DFT results

formula  symmetry  case  theory  remark  result  measured
In2AlPAs2  P3m1  -  PET-OMat-S+D3(BJ) (machine-learned potential)  -  elastic modulus C44 26.31 GPa; Voigt-Reuss-Hill Poisson ratio ν_VRH 0.296; Vickers hardness (empirical model) 4.481 GPa; longitudinal sound speed in the polycrystalline material 4.649 km s⁻¹; aggregate shear-wave velocity VS 2.502 km s⁻¹; θD^el 282.4 K  -
ZrRuFePb  F-43m  -  r²SCAN  -  elastic modulus C44 93.09 GPa; Voigt-Reuss-Hill Poisson ratio ν_VRH 0.285; longitudinal sound speed in the polycrystalline material 5.150 km s⁻¹; aggregate shear-wave velocity VS 2.825 km s⁻¹; θD^el 368.0 K  -
Nb2MoNi  Fm-3m  same cell size and shape as Nb2MoRu  r²SCAN  doubtful: the cells may be in different spin or electronic states, so their differences needn't come from the stated change  elastic modulus C44 64.88 GPa  -
CuScSeTe  R3m  -  GGA-PBEsol  -  elastic modulus C44 1.16 GPa; Voigt-Reuss-Hill Poisson ratio ν_VRH 0.454  -
tetragonal thallium indium ditelluride  I4/mcm  -  PET-OMAD-S (machine-learned potential)  -  elastic modulus C44 13.46 GPa; Voigt-Reuss-Hill Poisson ratio ν_VRH 0.269; longitudinal sound speed in the polycrystalline material 2.327 km s⁻¹; aggregate shear-wave velocity VS 1.307 km s⁻¹; θD^el 137.1 K  Debye temperature = 148 K (TlSe type)
Ba2CoLiN  P4/mmm  -  PET-OMat-S (machine-learned potential)  -  elastic modulus C44 16.06 GPa; Voigt-Reuss-Hill Poisson ratio ν_VRH 0.332; longitudinal sound speed in the polycrystalline material 3.881 km s⁻¹; aggregate shear-wave velocity VS 1.945 km s⁻¹; θD^el 222.9 K  -
strontium hafnium sulfide  R-3  -  MACE-MPA-0 (machine-learned potential)  -  elastic modulus C44 18.35 GPa; Voigt-Reuss-Hill Poisson ratio ν_VRH 0.343; longitudinal sound speed in the polycrystalline material 4.160 km s⁻¹; aggregate shear-wave velocity VS 2.035 km s⁻¹; θD^el 230.6 K  -
NaCa2GaO4  I-42m  -  MACE-MPA-0 (machine-learned potential)  doubtful: it relaxed to a cell whose proportions differ from the given one's by over 8%  elastic modulus C44 38.60 GPa; Voigt-Reuss-Hill Poisson ratio ν_VRH 0.339; longitudinal sound speed in the polycrystalline material 5.335 km s⁻¹; aggregate shear-wave velocity VS 2.635 km s⁻¹; θD^el 350.1 K  -